r²SCANh gives In11Ga12Ge2P23 [Pm] a calculated band gap of 0.96 eV.
r²SCAN predicts that V5Mn4Fe2 [I4/mmm] has a bulk modulus of 106 GPa.